Calculated properties

Q: What does WC give for the (11-20) surface of BaZrPd2Sb2 (P-3m1, trigonal) (d_slab = 6.8 Å)?
A: The DOS within ~0.2 eV of EF is 0.620 states/eV per atom.

Task: estimate the HISS+SOC result for the (10-10) surface of Ca3IrAl3Si2 (P-62m, hexagonal) (d_slab = 17.8 Å).
Answer: DOS within ~0.2 eV of EF 0.433 states/eV per atom

Q: What does PBEsol give for the (010) surface of Fe2Hf3Si4 (C2/m) (7.8 Å film)?
A: The DOS within ~0.2 eV of EF is 0.687 states/eV per atom, the spin polarization near EF is -18.54 % and the maximum local spin moment is 1.774 μ_B.

Task: estimate the r2SCAN result for the (110) surface of MgCo3Al2 (P4/mmm, tetragonal) (d_slab = 6.1 Å).
Answer: DOS within ~0.2 eV of EF 0.314 states/eV per atom, spin polarization near EF -0.67 % and maximum local spin moment 1.506 μ_B

Task: estimate the PBEsol result for the (001) surface of IrPt8 (I4/mmm, tetragonal) (d_slab = 3.9 Å).
Answer: DOS within ~0.2 eV of EF 1.434 states/eV per atom

Q: What does HSE06 give for Mg2YAu2 (I4/mmm, tetragonal)?
A: The DOS within ~0.2 eV of EF is 0.445 states/eV per atom.

Q: What does optB88-vdW give for the (11-20) surface of TiTaC (P3m1, trigonal) (d_slab = 7.6 Å)?
A: The DOS within ~0.2 eV of EF is 0.755 states/eV per atom.

Task: estimate the r2SCAN result for Ca4Rh2Zn3 (C2/m, monoclinic).
Answer: DOS within ~0.2 eV of EF 0.482 states/eV per atom

Q: What does LDA give for the (010) surface of Fe3B (Pnma) (9.8 Å film)?
A: The DOS within ~0.2 eV of EF is 0.999 states/eV per atom, the spin polarization near EF is -8.10 % and the maximum local spin moment is 2.428 μ_B.

Task: estimate the PBEsol result for the (10-10) surface of Pd2NiTe6 (P-31m) (6.0 Å film).
Answer: DOS within ~0.2 eV of EF 0.485 states/eV per atom

Q: What does GAM give for MgIn4Ga4 (I4/mmm, tetragonal) (remark: doubtful)?
A: The DOS within ~0.2 eV of EF is 0.377 states/eV per atom.

Task: estimate the PBEsol result for the (100) surface of KFeAs (P4/nmm) (5.8 Å film).
Answer: DOS within ~0.2 eV of EF 0.570 states/eV per atom, spin polarization near EF -1.99 % and maximum local spin moment 2.178 μ_B

Q: What does r2SCAN give for NbMoPt4 (Pmmm, orthorhombic)?
A: The DOS within ~0.2 eV of EF is 0.561 states/eV per atom.

Task: estimate the HSE06 result for the (11-20) surface of Fe2Co (P-6m2, hexagonal) (d_slab = 6.1 Å).
Answer: DOS within ~0.2 eV of EF 0.210 states/eV per atom, spin polarization near EF -3.22 % and maximum local spin moment 3.245 μ_B

Q: What does LDA give for the (11-20) surface of Y4N3 (R-3m) (8.6 Å film)?
A: The DOS within ~0.2 eV of EF is 0.723 states/eV per atom.

Q: What does r2SCAN give for the (110) surface of Li2MgIn (Fm-3m, cubic) (d_slab = 14.1 Å)?
A: The DOS within ~0.2 eV of EF is 0.381 states/eV per atom.